Simulation summary

At the r²SCAN level, ordered InAs0.5P0.5 (No. 156) (+2% biaxial strain in the (0001) plane) shows a computed smallest direct gap of 0.436 eV.
According to HSE06@PBE, Sn2OF2 (C2/m) (-0.5% biaxial strain in the (001) plane) has a computed smallest direct gap of 3.369 eV.
At the DFT-LDA level, Zn2SnGeO6 (No. 146) (+1% uniaxial strain along [0001]) shows a computed smallest direct gap of 2.063 eV.
At the HSE level, scandium orthotantalate (No. 115) shows a computed smallest direct gap of 4.292 eV.